First-principles data

Crystal, Space group, Method, Result
Fe3Al2, Fdd2, LDA, D(E) averaged from about 0.2 eV below to about 0.2 eV above E_F 0.755 states/eV per atom; spin polarization around the Fermi energy -41.06 %; max. atomic spin moment m_s 2.210 Bohr magnetons
TiW3, Fm-3m, r²SCAN+SOC, D(E) averaged from about 0.2 eV below to about 0.2 eV above E_F 0.793 states/eV per atom; mean carrier speed at the Fermi energy 5.567 10⁵ m/s